Calculated properties

Q: What does r2SCAN on HSE06 geometries give for a complex of a La substitutional on Hf and a Si substitutional on Hf (LaHf–SiHf) in ordered Hf0.5Zr0.5O2 (#7) (polar orthorhombic phase, Hf and Zr in alternate (001) planes, charge 0, spin 1/2, about C1 symmetry, nucleus: Zr with 7 O at 2.05 to 2.26 Å, 2.26 Å from the atom with the most spin) (remark: a lower, rearranged state exists; the isotropic part lacks core polarization; in a test radical the isotropic part was over 25% off the all-electron value)?
A: The axial ⁹¹Zr hyperfine coupling b (A∥ = a + 2b) is 0.45 MHz.

Q: What does r2SCAN on HSE06 geometries give for a complex of a Hf substitutional on In and Zn on the Ga site (HfIn–ZnGa) in InGaZnO4 (#10) (Ga and Zn ordered in rows, charge +1, spin 1/2, on the In site with 6 O at a mean 2.19 Å, about Cs symmetry, nucleus: O with 3 Zn at 1.97 to 1.98 Å and 1 Ga at 1.99 Å, 2.65 Å from the atom with the most spin) (remark: in a test radical the isotropic part was over 25% off the all-electron value)?
A: The isotropic ¹⁷O hyperfine coupling a is -10.5 MHz and the axial ¹⁷O hyperfine coupling b (A∥ = a + 2b) is -14.1 MHz.

Task: estimate the r2SCAN ΔSCF result for an In atom (with a share of the trapped electrons; neighbours O at 2.12, 2.14, 2.14, 2.15 and 2.40 Å; nearest metal Ga at 2.68 Å; 2.22 Å from the defect) at an O vacancy (charge 0; the missing O was bonded to 1 In and 2 Ga; nearest metals Ga at 1.2 Å, In at 2.2 Å, Ga at 2.6 Å, Ga at 2.8 Å and Ga at 3.5 Å) in non-crystalline In-Ga oxide of metal composition In:Ga = 1:2 (remark: not checked against measurements; a learned potential made the glass).
Answer: core-level In 3d binding-energy shift (relative to its element's mean in the defect-free film) -0.86 eV

Q: What does r2SCAN+rVV10 with HSE06 band edges give for a Sn substitutional on Ga (SnGa) in ordered Ga0.5Al0.5Sb (#115) (alloy with an ordered atomic arrangement) (remark: this method missed its lab check)?
A: The highest stable charge is 1 e and the lowest stable charge is 0.00 e.